Calculated properties

According to LAK on r2SCAN geometries, an O atom (bonded to 3 Ga; 3.84 Å from the defect) at interstitial H (charge -1; as a hydroxyl; nearest metals Ga at 2.2 Å, Ga at 2.7 Å, Ga at 3.0 Å, Ga at 3.2 Å and Ga at 3.3 Å) in amorphous Ga2O3 (remark: such values missed their lab check; a learned potential made the glass; metals trap two of the electrons, and in HSE06 such forms are almost never as stable as charge +1; includes a lasting rearrangement of the glass) has a nuclear quadrupole coupling constant C_Q of ¹⁷O of 6.10 MHz.

At the rev-vdW-DF2//r2SCAN+rVV10 level, the reaction RuO4 → RuO4* (in which the surface's Si-N bond parts) at a full inhibitor layer of hexafluoroacetylacetone (enol) (bound by Hhfac + NH2* → C5HO2F6* + NH3; 1.7 per nm²) on a-Si3N4 with an areal density of 4.3 per nm² for NH2 and 4.3 per nm² for NH (1.16 nm² cell) (remark: not checked against measurements; a structure isn't fully relaxed; from a constrained structure, not a true saddle; its edge-sharing tetrahedra may be unusually reactive; one patch of a glass that a learned potential made; the slab has a lower form) shows an energy of the transition state with respect to the separated reactants of 2.67 eV, an activation barrier from the adsorbed state of 3.02 eV and a ΔETS, inhibited minus uninhibited surface, each at its best site of 2.34 eV.

According to HSE06 on r2SCAN geometries, an In atom (neighbours O at 2.05, 2.09, 2.12 and 2.17 Å; nearest metal Ga at 3.00 Å; 2.14 Å from the defect) with the most spin in its sphere at an O vacancy (charge +1; the missing O was bonded to 3 In and 1 Ga; nearest metals Ga at 2.1 Å, In at 2.1 Å, In at 2.3 Å, In at 2.5 Å and Ga at 3.3 Å) in In-Ga-O in the amorphous phase (In:Ga at. ratio 1:1) (remark: not checked against measurements; a learned potential made the glass; this method's Ga and In couplings were 30 to 70% too small in two measured radicals; the isotropic part lacks core polarization; this form is never the stable one in HSE06) has a Fermi contact term for ¹¹⁵In of 2349 MHz, a ¹¹⁵In A-tensor principal value (smallest by absolute value) of 2270 MHz, a ¹¹⁵In hyperfine coupling tensor principal component (intermediate in magnitude) of 2275 MHz and a largest-magnitude eigenvalue of the In-115 hyperfine matrix of 2502 MHz.

According to optB88-vdW//r2SCAN+rVV10, MoCl5 adsorbed on a full inhibitor layer of butyl(dimethylamino)dimethylsilane (bound by SiMe2(nBu)(NMe2) → SiC8H20N* + ½ H2; 2.0 per nm²) on bare (110) face of tungsten (1.48 nm² cell) (remark: not checked against measurements; its electronic state is in doubt; the inhibitors move aside, over an unknown barrier) has a molecular adsorption energy (negative if bound) of -5.31 eV.

According to HSE06 on r2SCAN geometries, an In atom (neighbours O at 2.04, 2.06, 2.11, 2.23 and 2.29 Å; nearest metal In at 3.19 Å; 2.81 Å from the defect) at interstitial H (charge 0; as H on metal; nearest metals In at 2.1 Å, In at 2.7 Å, In at 2.8 Å, Zn at 3.0 Å and In at 3.4 Å) in amorphous InGaZnO4 of low density (5.53 g/cm³) (remark: a learned potential made the glass; this method's Ga and In couplings were 30 to 70% too small in two measured radicals; the isotropic part lacks core polarization; this form is never the stable one in HSE06) has a Fermi contact term for ¹¹⁵In of -49.8 MHz, a ¹¹⁵In A-tensor principal value (smallest by absolute value) of -46.9 MHz, a ¹¹⁵In hyperfine coupling tensor principal component (intermediate in magnitude) of -51.1 MHz and a largest-magnitude eigenvalue of the In-115 hyperfine matrix of -51.4 MHz.

At the BEEF-vdW on rescaled rev-vdW-DF2 geometries level, an interstitial O atom beneath the Cu(111) surface (the most weakly bound atom of an adsorbed layer of 5.9 O atoms/nm² (3 per cell), with the others left on the surface, most stable site 2.15 to 4.3 Å deep) (remark: the same calculation in rev-vdW-DF2 missed its lab check on pure metals; metastable, as a structure with another adatom moved lies lower) shows an energy relative to adsorbed O of 1.44 eV.

At the rev-vdW-DF2 level, CC(O)O adsorbed on Ru(10-15) shows a d_min(C–Ru), adsorbate C to surface Ru of 2.03 Å, a d_min(O–Ru), adsorbate O to surface Ru of 2.04 Å, a length of the C–C bond in the adsorbed state of 1.48 Å and a C–O bond distance in the adsorbate of 1.32 Å.

At the rev-vdW-DF2 level, the band of the bend of OH bonded to Hf (one mode per cell) at the reacting site before the step O-H* + WF6 → O-WF5* + HF on hydroxylated (-111) face of monoclinic-phase HfO2 with singly coordinated OH at 2.3 nm⁻² and bridging OH at 2.3 nm⁻² (1.3 nm² cell) (remark: not checked against measurements) shows a per-cell infrared absorption intensity for light polarized normal to the surface of 21 km/mol.

At the ωB97M-V//ωB97X-D3(BJ) level, the gas-phase formation of Ta(SiH3)Br4 and HBr from TaBr5 and SiH4 by silylation shows an Eckart tunneling coefficient of the highest-lying transition state at 100 °C of 1.1, an Eckart tunneling coefficient of the highest-lying transition state at 200 °C of 1.1, an Eckart tunneling coefficient of the highest-lying transition state at 300 °C of 1 and an Eckart tunneling coefficient of the highest-lying transition state at 400 °C of 1.

At the a collision-limit estimate on r2SCAN-D4//PBE0-D3(BJ) level, the gas-phase reaction SiMe2Cl2 → SiMeCl2 + Me (remark: not checked against measurements) shows a log10 of the upper limit to the high-pressure-limit rate constant (s⁻¹) at 200 °C of -20.8, a log10 of the upper limit to the high-pressure-limit rate constant (s⁻¹) at 300 °C of -13.9 and a log10 of the upper limit to the high-pressure-limit rate constant (s⁻¹) at 400 °C of -9.0.

At the ωB97M-V/SMD//B3LYP-D4 with no outer waters level, [Sn(NH3)5]2+ in water (roughly square pyramidal, singlet) shows a lowest Wiberg bond order from Sn to ammonia of 0.29 and a highest Wiberg bond order from Sn to ammonia of 0.42.

According to RPBE//rev-vdW-DF2, cyclo[CCCHCHCH]* on Mo(111) (remark: the same calculation in rev-vdW-DF2 missed its lab check) has an E_f (vs. CH4(g), H2(g)) of 5.67 eV.

At the DD-PBE0 level, an O vacancy in amorphous In-Ga-Zn oxide (In:Ga:Zn = 1:1:4) (mean over samples) (remark: a learned potential made the glass; not checked against measurements) shows a macroscopic migration barrier, highest saddle on the easiest long-range path minus deepest-site energy, q = +2 of 1.61 eV.

According to r2SCAN ΔSCF, As on N's site next to P on N's site in wurtzite GaN (space group P63mc) (charge +2, atom: P with 4 Ga at 2.26 to 2.48 Å and 1 As at 2.46 Å, part of the defect) (remark: such values missed their lab check, which had only other elements; less sure, as charge may have moved towards the hole) has a P 2p core-level binding energy shift relative to substitutional P on the Ga site in charge state +2 of -4.14 eV and a final-state screening term in ΔEB(P 2p) relative to P_Ga(q = +2) of -0.82 eV.

At the r2SCAN+rVV10//rev-vdW-DF2 level, decomposition of adsorbed CHNCH to adsorbed HCN and adsorbed CH on Al/Co-terminated CoAl(110) (remark: not checked against measurements; the slab's lower magnetic state isn't used) shows a reaction energy relative to isolated adsorbed species, without coadsorbate interactions of -1.57 eV.

At the ωB97M-V//ωB97X-D3(BJ) level, the gas-phase dissociative electron attachment e⁻ + FeCp(SiH3)(CO)2 → Fe(SiH3)(CO)2⁻ + Cp (remark: not checked against measurements; the double hybrid and the other functionals disagree; spin-contaminated) shows a thermochemical onset at 0 K of 2.29 eV.

At the DFT-r2SCAN level, a Zn atom (bonded to 4 O; to 5 O without the defect; 3.54 Å from the defect) at an O vacancy holding one H (charge -1; as H on metal; the missing O was bonded to 2 In, 1 Ga and 1 Zn; nearest metals Zn at 1.9 Å, In at 2.0 Å, In at 2.5 Å, Ga at 2.6 Å and Zn at 3.2 Å) in amorphous In-Ga-Zn oxide (In:Ga:Zn = 2:1:2) (remark: such values missed their lab check; a learned potential made the glass; metals trap two of the electrons, and in HSE06 such forms are almost never as stable as charge +1) shows a ⁶⁷Zn quadrupolar coupling constant C_Q of 26.3 MHz and an asymmetry parameter of the nuclear quadrupole interaction of 0.13.

At the transition-state theory on HSE06-D3(BJ)//r2SCAN+rVV10 level, MoOCl4 adsorbed on amorphous Al2O3 with 7.2 OH/nm² (1.11 nm² cell, gas at 10 Pa) (remark: not checked against measurements; includes a surface proton's move; one patch of a glass that a learned potential made; the slab has a lower form) shows a log10(equilibrium coverage) of the molecularly adsorbed species at 250 °C, as a fraction of sites and with reactions neglected of 0.0.

According to DFT-HSE06, free-standing 1T-SnS2 monolayer with Pb at the Sn site (remark: such sites, shapes and spins missed their lab check) has a total spin magnetisation (q = 0) of 0.0 μB, a nearest-neighbor Pb–S distance in charge state 0 of 2.64 Å, a Bader charge of Pb for the defect in charge state 0 of 1.38 e, a total spin magnetisation (q = -1) of 1 μB, a nearest-neighbor Pb–S distance in charge state -1 of 2.75 Å and a Bader charge of Pb for the defect in charge state -1 of 1.20 e.

At the r2SCAN+rVV10//rev-vdW-DF2 level, HCOO on F/Rh(111) at an F precoverage of 11.9 atoms/nm² (1.01 nm² cell) (remark: the same calculation in rev-vdW-DF2 missed its lab check on clean surfaces; the slab's lower magnetic state isn't used) shows a formation energy taking H2O(g), CH4(g) and H2(g) as reference states of 2.20 eV and an E_ads − E_ads(clean surface), positive if weaker of 1.03 eV.

At the ωB97M-V/SMD//B3LYP-D4 level, the sixth intermediate in the aqueous cleavage of the Si-N bond of Si(NH2)3-NHSi(CH3)3 (a cluster model of SiCN) by water (helped by H3PO4) (3 further explicit waters, etchant at 1 mol/L, associative path; at this point: adduct) shows a Si(central)–N(leaving) Wiberg index of 0.50, an IAO atomic charge at the Si centre of 1.73 e and an IAO-derived partial atomic charge on the N being displaced of -0.93 e.

At the LAK on r2SCAN geometries level, an O atom (bonded to 3 In and 1 Zn; 3.20 Å from the defect) at interstitial H (charge +1; as a hydroxyl; nearest metals In at 2.3 Å, Zn at 2.5 Å, In at 2.6 Å, In at 2.6 Å and In at 2.9 Å) in amorphous In-Zn oxide (In:Zn = 1:1) (remark: such values missed their lab check; a learned potential made the glass) shows a nuclear quadrupole coupling constant C_Q of ¹⁷O of 2.38 MHz.

According to RPBE on r2SCAN geometries, the Mn interstitial in Ti (space group #194) (remark: not checked against measurements) has a solution energy of Mn relative to bulk Mn of 1.36 eV.

According to DFT-r2SCAN, polar orthorhombic (Pca21) HfO2 with Sc on 6.25% of the cation sites and F on 3.12% of the anion sites (stress-free, one quasi-random Hf30Sc2O62F2 cell, uniform polarization reversal with the polar and spacer layers swapping roles) (remark: not checked against measurements) has an end-point energy difference of the switching path (final minus initial) at fixed dopant arrangement of 33.6 meV per formula unit and a spontaneous polarisation along c, taken as half the switched charge of 50.0 μC/cm².

At the BEEF-vdW on rev-vdW-DF2 geometries level, an ordered monolayer of the silanetriol C8H20O3Si (O-H* + R-Si(OH)3 → O-Si(OH)2R* + H2O, R = octyl) on α-cristobalite SiO2(101) with 4.9 single silanols per nm² (remark: this kind of calculation missed its lab check; the silanes aren't cross-linked) shows a molecular surface concentration (2.45 or 4.9, whichever has the lower energy per molecule) of 2.45 molecules/nm².

According to ωB97M-V//ωB97X-D3(BJ), the gas-phase dissociative ionization e⁻ + RuMe → Ru + CH3⁺ + 2 e⁻ (remark: not checked against measurements; an atom's spin-orbit lowering may be too small) has a thermochemical onset at 0 K of 12.08 eV.

According to rev-vdW-DF2, an ordered monolayer of the carboxylic acid C13H26O2 (R-COOH → RCOO* + ½ H2, R = dodecyl) on Ta(110) (clean surface) (5.21 molecules per nm², 2 per cell) (remark: not checked against measurements; a carboxylate has bent over, and binds through its carbon too) has a per-molecule reaction energy ΔEr (from the uncoated surface and gaseous reactant, ΔEr < 0 favorable) of -3.53 eV and a reaction energy per unit area relative to the uncoated surface and gas-phase molecules (negative = favorable) of -18.4 eV/nm².

At the DFT-r2SCAN level, substitutional Rh in Ir (space group #225) shows a relaxation volume in a 216-site supercell of -0.5 Å3, a separation between the defect atom and its nearest Ir neighbour of 2.72 Å and a Bader charge of the Rh defect atom of 0.13 e.

At the RPBE on r2SCAN+rVV10 geometries level, one Au atom on free-standing monolayer 1H-MoS2 with a vacancy of one Mo and three of its S neighbours (cut from the upper face) (remark: the same calculation in r2SCAN+rVV10 missed its lab check) shows an Eb at the lowest-energy site, relative to the free atom (positive = bound) of 2.25 eV, an energy of the transition state for crossing the sheet, with the free atom as zero of -1.52 eV, an energy at the global minimum site vs. adatom on the pristine sheet of -1.92 eV and an ETS for penetration vs. adatom on the pristine sheet of -1.19 eV.

At the PBE0-D3(BJ)//ωB97X-D3(BJ) level, the gas-phase dissociative electron attachment e⁻ + MoOCl(NEt2) → MoO(NEt2) + Cl⁻ (remark: not checked against measurements; a ground state's spin is unsure) shows a thermochemical onset at 0 K of 0.90 eV.

At the harmonic transition-state theory on r2SCAN+rVV10//rev-vdW-DF2 level, the reaction Ta((CH3)3CNH)(NH2)* → Ta((CH3)3CN)(NH2)* + H* on N-terminated ε-TaN(10-11) (remark: the same calculation in rev-vdW-DF2 missed its lab check on barriers; the barrier may be too low, as DFT didn't follow the whole path) shows a log₁₀ of the forward rate constant kf (s⁻¹) at 200 °C of 7.8, a log₁₀ of the forward rate constant kf (s⁻¹) at 300 °C of 8.9, a log₁₀ of the forward rate constant kf (s⁻¹) at 400 °C of 9.7 and a common logarithm of the rate constant of the back reaction in s⁻¹ per site, at 300 °C and unit coverages of -3.2.

At the r2SCAN on HSE06 geometries level, O substituting for C in 3C-SiC (space group #216) (3C polytype, charge +1, spin 1/2, about Td symmetry, nucleus: C with 4 Si at 1.89 Å, 5.53 Å from the atom with the most spin, mean of 8 alike) (remark: the cell is far too small for this state; in a test radical the isotropic part was over 25% off the all-electron value) shows an isotropic ¹³C hyperfine coupling constant of 13.6 MHz and a dipolar ¹³C hyperfine coupling constant T (A∥ = a_iso + 2T) of 0.01 MHz.